DFT results

## [Pt(NH3)2(H2O)2]²⁺ + NH3 ⇌ [Pt(NH3)3(H2O)]²⁺ + H2O in water
ωB97M-V/SMD//B3LYP-D4 with 12 explicit outer waters plus a DLPNO-CCSD(T) correction found without them results
remark: the same calculation in ωB97M-V/SMD missed its lab check; the method's mean absolute error on like measurements is 2.3 log units
log10 of the binding constant at 25 °C: 10.1

## reaction of aqueous Cu(C3H4N2)(OH) with C3H3N2⁻ to form Cu(C3H3N2)2⁻ and H2O, ligand, in any protonation state: imidazole
ωB97M-V/SMD//B3LYP-D4 with 12 explicit outer waters results
remark: this method missed its lab check; the method's mean absolute error on like measurements is 1.8 log units
log10 of the binding constant at 25 °C: 4.4
standard Gibbs energy of reaction at 25 °C: -25.3 kJ/mol

## complexation equilibrium [Zn(H2O)6]²⁺ + SO3²⁻ ⇌ [Zn(SO3)(H2O)5] + H2O in water, ligand, in any protonation state: sulfite
r²SCAN-D4/SMD//B3LYP-D4 with no outer waters results
remark: the same calculation in ωB97M-V/SMD missed its lab check; the method's mean absolute error on like measurements is 8.8 log units
log10 of the binding constant at 25 °C: 16.8

## the aqueous equilibrium [CdF(H2O)5]⁺ + F⁻ ⇌ [CdF2(H2O)4] + H2O
r²SCAN-D4/SMD//B3LYP-D4 with no outer waters results
remark: the same calculation in ωB97M-V/SMD missed its lab check; the method's mean absolute error on like measurements is 8.8 log units
log10 of the binding constant at 25 °C: 10.7

## [Fe(C3H2O4)(H2O)4]⁺(aq) + C3H2O4²⁻(aq) ⇌ [Fe(C3H2O4)2(H2O)2]⁻(aq) + 2 H2O, ligand, in any protonation state: malonate
ωB97M-V/C-PCM//B3LYP-D4 with no outer waters results
remark: the same calculation in ωB97M-V/SMD missed its lab check
log10 of the binding constant at 25 °C: 27.8

## aqueous equilibrium [In(H2O)6]³⁺ + C6H5O7³⁻ ⇌ [In(C6H5O7)(H2O)3] + 3 H2O, ligand, in any protonation state: citrate
LC-ωPBE-D3(BJ)/SMD//B3LYP-D4 with no outer waters results
remark: the same calculation in ωB97M-V/SMD missed its lab check; the method's mean absolute error on like measurements is 8.8 log units
log10 of the binding constant at 25 °C: 31.5

## Cl⁻ binding to [Y(H2O)8]³⁺ in water to give [YCl(H2O)7]²⁺ and H2O
LC-ωPBE-D3(BJ)/SMD//B3LYP-D4 with no outer waters results
remark: the same calculation in ωB97M-V/SMD missed its lab check; the method's mean absolute error on like measurements is 8.8 log units
log10 of the binding constant at 25 °C: 6.1

## aqueous-phase complex formation step [NiF(H2O)5]⁺ + F⁻ ⇄ [NiF2(H2O)4] + H2O
ωB97M-V/SMD//B3LYP-D4 with no outer waters results
remark: this method missed its lab check; the method's mean absolute error on like measurements is 8.1 log units
log10 of the binding constant at 25 °C: 10.4
standard Gibbs energy of reaction at 25 °C: -59.4 kJ/mol

## aqueous-phase ligand substitution [Pb(H2O)6]²⁺ + C4H4O6²⁻ → [Pb(C4H4O6)(H2O)] + 5 H2O, ligand, in any protonation state: L-tartrate
DLPNO-CCSD(T)/CBS//B3LYP-D4 plus ωB97M-V/SMD solvation with no outer waters results
remark: the same calculation in ωB97M-V/SMD missed its lab check; the method's mean absolute error on like measurements is 9.5 log units
log10 of the binding constant at 25 °C: 14.9

## displacement of one H2O from [Co(H2O)6]²⁺(aq) by H3SiO4⁻(aq) to form [Co(H3SiO4)(H2O)5]⁺(aq), ligand, in any protonation state: silicate
ωB97M-V/SMD//B3LYP-D4 with 12 explicit outer waters results
remark: this method missed its lab check; the method's mean absolute error on like measurements is 1.8 log units
log10 of the binding constant at 25 °C: 3.5
standard Gibbs energy of reaction at 25 °C: -20.1 kJ/mol

## the aqueous equilibrium [Ru(H2O)6]³⁺ + CHN4⁻ ⇌ [Ru(CH2N4)(OH)(H2O)4]²⁺ + H2O, ligand, in any protonation state: tetrazolate
ωB97M-V/SMD//B3LYP-D4 with no outer waters results
remark: this method missed its lab check; the method's mean absolute error on like measurements is 8.1 log units
log10 of the binding constant at 25 °C: 18.9
standard Gibbs energy of reaction at 25 °C: -107.9 kJ/mol

## displacement of H2O from [Fe(H2O)6]³⁺ by C2H3N3 to form [Fe(C2H3N3)(H2O)5]³⁺ in aqueous solution, ligand, in any protonation state: 1,2,4-triazole
PBE0-D3(BJ)/SMD//B3LYP-D4 with 12 explicit outer waters results
remark: the same calculation in ωB97M-V/SMD missed its lab check; the method's mean absolute error on like measurements is 2.2 log units
log10 of the binding constant at 25 °C: 0.4

## ligand exchange [Ni(H2O)6]²⁺ + NO2⁻ ⇄ [Ni(NO2)(H2O)4]⁺ + 2 H2O in aqueous medium, ligand, in any protonation state: nitrite
ωB97M-V/C-PCM//B3LYP-D4 with no outer waters results
remark: the same calculation in ωB97M-V/SMD missed its lab check
log10 of the binding constant at 25 °C: 7.5

## displacement of H2O from [Ga(H2O)6]³⁺ by C6H5N3 to form [Ga(C6H5N3)(H2O)5]³⁺ in aqueous solution, ligand, in any protonation state: benzotriazole
PBE0-D3(BJ)/SMD//B3LYP-D4 with 12 explicit outer waters results
remark: the same calculation in ωB97M-V/SMD missed its lab check; the method's mean absolute error on like measurements is 2.2 log units
log10 of the binding constant at 25 °C: -1.3

## ligand exchange [Ni(H2O)6]²⁺ + C6H8N3O2⁻ ⇄ [Ni(C6H8N3O2)(H2O)3]⁺ + 3 H2O in aqueous medium, ligand, in any protonation state: L-histidinate
PBE0-D3(BJ)/SMD//B3LYP-D4 with 12 explicit outer waters results
remark: the same calculation in ωB97M-V/SMD missed its lab check; the method's mean absolute error on like measurements is 2.2 log units
log10 of the binding constant at 25 °C: 15.1

## aqueous complexation of [In(H2O)6]³⁺ with the dianion C2O4²⁻ yielding [In(C2O4)(H2O)4]⁺ plus 2 H2O, ligand, in any protonation state: oxalate
PBE0-D3(BJ)/SMD//B3LYP-D4 with 12 explicit outer waters results
remark: the same calculation in ωB97M-V/SMD missed its lab check; the method's mean absolute error on like measurements is 2.2 log units
log10 of the binding constant at 25 °C: 11.8